crystal  symmetry  case  theory  remark  result
HfTaTi₂O₈  No. 12  -  DFT-PBEsol  -  density of states within about 0.4 eV of the Fermi level 0.453 states/eV per atom; spin polarisation near the Fermi level 42.20 %; largest spin moment on one atom 0.356 μB
Li2Mg  Cmcm  -  DFT-PBE  -  density of states within about 0.4 eV of the Fermi level 0.476 states/eV per atom
AuSn4  C2/c  neutral H interstitial, 30-atom cell  r2SCAN+SOC  -  density of states within about 0.4 eV of the Fermi level 0.354 states/eV per atom
Ga₆N₅P  No. 156  neutral lithium interstitial, 36-atom cell  DFT-r2SCAN  -  density of states within about 0.4 eV of the Fermi level 0.087 states/eV per atom
TaWS₃Se  No. 156  -  PBE+D3(BJ)  doubtful  density of states within about 0.4 eV of the Fermi level 0.339 states/eV per atom
W₃GeSi₅  No. 8  aluminum-on-silicon substitution (site 1 of 5), 1 in 15  DFT-PBEsol  -  density of states within about 0.4 eV of the Fermi level 0.180 states/eV per atom
CSi₃  No. 148  -  PBE+D2  -  density of states within about 0.4 eV of the Fermi level 0.148 states/eV per atom
VCr  Pm-3m  -  RPBE  -  density of states within about 0.4 eV of the Fermi level 0.895 states/eV per atom
YTaW₄  No. 216  -  DFT-PBE  -  density of states within about 0.4 eV of the Fermi level 0.476 states/eV per atom
ordered Ga₁.₅Al₀.₅NAs  No. 156  tin-on-aluminum substitution, 1 in 4  AM05  -  density of states within about 0.4 eV of the Fermi level 0.129 states/eV per atom
GaSbTe3  -  sheet  DFT-PBE  -  density of states within about 0.4 eV of the Fermi level 0.309 states/eV per atom
CoNiSi₄  No. 129  germanium-on-silicon substitution (next to 2 Co, 2 Ni and 6 Si), 1 in 32  DFT-r2SCAN  -  density of states within about 0.4 eV of the Fermi level 0.177 states/eV per atom